First-principles data

Task: estimate the PET-OMat-S (machine-learned potential) result for BeZnTa6Ga2 intermetallic (space group Amm2).
Answer: v_t (polycrystal) 2.624 km s⁻¹ and Debye temperature (elastic) 344.2 K

Task: estimate the WC result for Ca6AsNSb2 (space group Fm-3m).
Answer: v_t (polycrystal) 3.103 km s⁻¹ and Debye temperature (elastic) 342.4 K

Task: estimate the GGA-PBEsol result for cadmium tantalum oxide (CdTa2O6) (space group C2/m).
Answer: v_t (polycrystal) 2.506 km s⁻¹ and Debye temperature (elastic) 352.0 K

Task: estimate the PBEsol+U result for ordered Ba0.5Sr0.5HfO3 (space group Cmmm).
Answer: v_t (polycrystal) 3.535 km s⁻¹ and Debye temperature (elastic) 484.2 K

Task: estimate the PET-OMat-S (machine-learned potential) result for Rh2Co2NiPtAl6 (space group Imm2).
Answer: v_t (polycrystal) 2.380 km s⁻¹ and Debye temperature (elastic) 340.9 K

Task: estimate the PET-OMat-S (machine-learned potential) result for PtPd3Si2Ge2 (space group Cmc2_1).
Answer: v_t (polycrystal) 2.335 km s⁻¹ and Debye temperature (elastic) 310.0 K

Q: What does GGA-PBEsol give for FeTeS (space group Pmn2_1)?
A: The v_t (polycrystal) is 3.669 km s⁻¹ and the Debye temperature (elastic) is 473.1 K.

Q: What does r²SCAN give for silver rhenium technetium oxide (Ag2ReTcO8) (space group I-4)?
A: The v_t (polycrystal) is 1.433 km s⁻¹ and the Debye temperature (elastic) is 201.2 K.

Q: What does r²SCAN give for YInAlGaO6 (space group R3)?
A: The v_t (polycrystal) is 3.822 km s⁻¹ and the Debye temperature (elastic) is 575.8 K.

Q: What does GGA-PBE give for scandium indium gallium nitride (Sc3In2GaN6) (space group R3)?
A: The v_t (polycrystal) is 3.244 km s⁻¹ and the Debye temperature (elastic) is 444.3 K.

Q: What does PET-OMat-S+D3(BJ) (machine-learned potential) give for CsK3Ag4Ti2Te8 (space group Amm2)?
A: The v_t (polycrystal) is 1.362 km s⁻¹ and the Debye temperature (elastic) is 143.0 K.

Q: What does GGA-PBEsol give for CsRbKCrF6 (space group F-43m)?
A: The v_t (polycrystal) is 2.089 km s⁻¹ and the Debye temperature (elastic) is 268.3 K.

Task: estimate the Stillinger-Weber (force field) result for zinc cadmium mercury telluride (ZnCd2Hg3Te6) (space group P1).
Answer: v_t (polycrystal) 1.568 km s⁻¹ and Debye temperature (elastic) 163.4 K

Task: estimate the SevenNet-l3i5 (machine-learned potential) result for ordered Sr0.375Ca0.625 (space group I4/mmm).
Answer: v_t (polycrystal) 1.749 km s⁻¹ and Debye temperature (elastic) 161.3 K

Task: estimate the MACE-MPA-0 (machine-learned potential) result for CdMgZn2O4 (space group Amm2).
Answer: v_t (polycrystal) 2.340 km s⁻¹ and Debye temperature (elastic) 325.4 K

Q: What does PET-OMat-S (machine-learned potential) give for ZrCo6Si4Ge2 (space group P3m1)?
A: The v_t (polycrystal) is 3.989 km s⁻¹ and the Debye temperature (elastic) is 568.8 K.

Q: What does r²SCAN give for nickel platinum arsenide (NiPtAs4) (space group P2_1/c)?
A: The v_t (polycrystal) is 3.114 km s⁻¹ and the Debye temperature (elastic) is 399.4 K.

Task: estimate the PET-MAD-S 1.6 (machine-learned potential) result for Ta2W2C3N (space group Fmm2).
Answer: v_t (polycrystal) 3.493 km s⁻¹ and Debye temperature (elastic) 520.6 K

Task: estimate the MACE-MPA-0 (machine-learned potential) result for ordered CrTa0.5Nb0.5O4 (space group C222).
Answer: v_t (polycrystal) 3.361 km s⁻¹ and Debye temperature (elastic) 483.8 K

Q: What does PET-MAD-S 1.6 (machine-learned potential) give for yttrium indium scandium nitride (YInSc4N6) (space group Cmmm)?
A: The v_t (polycrystal) is 5.063 km s⁻¹ and the Debye temperature (elastic) is 723.8 K.

Task: estimate the PET-OMAD-S (machine-learned potential) result for ordered PdSi0.5Ge0.5 (space group P2_1) (remark: doubtful: it relaxed to a cell whose proportions differ from the given one's by over 8%).
Answer: v_t (polycrystal) 1.853 km s⁻¹ and Debye temperature (elastic) 254.7 K

Q: What does GGA-PBEsol give for Ga4AsN3 (space group P-43m)?
A: The v_t (polycrystal) is 3.493 km s⁻¹ and the Debye temperature (elastic) is 482.5 K.

Task: estimate the MACE-MPA-0 (machine-learned potential) result for Sr6MgCdIr2O12 (space group R32).
Answer: v_t (polycrystal) 2.755 km s⁻¹ and Debye temperature (elastic) 376.0 K

Q: What does PET-MAD-S 1.6 (machine-learned potential) give for barium strontium platinum antimonide (BaSr2Pt3Sb3) (space group R32)?
A: The v_t (polycrystal) is 1.584 km s⁻¹ and the Debye temperature (elastic) is 174.4 K.

Q: What does Stillinger-Weber (force field) give for zinc cadmium mercury sulfide (Zn3Cd2HgS6) (space group P1)?
A: The v_t (polycrystal) is 2.381 km s⁻¹ and the Debye temperature (elastic) is 282.2 K.

Q: What does PET-MAD-S 1.6 (machine-learned potential) give for cesium potassium selenide (CsKSe3) (space group Cmc2_1)?
A: The v_t (polycrystal) is 1.523 km s⁻¹ and the Debye temperature (elastic) is 154.0 K.

Task: estimate the PET-MAD-S 1.6 (machine-learned potential) result for ordered Hg0.75Zn0.25Se0.5Te0.25S0.25 (space group Pm).
Answer: v_t (polycrystal) 1.457 km s⁻¹ and Debye temperature (elastic) 160.1 K

Q: What does PET-OMat-S (machine-learned potential) give for PdPtHgTe3 (space group C2/m)?
A: The v_t (polycrystal) is 1.386 km s⁻¹ and the Debye temperature (elastic) is 157.2 K.

Task: estimate the MACE-MPA-0+D3(BJ) (machine-learned potential) result for Sn4S7O (space group P1).
Answer: v_t (polycrystal) 1.964 km s⁻¹ and Debye temperature (elastic) 241.1 K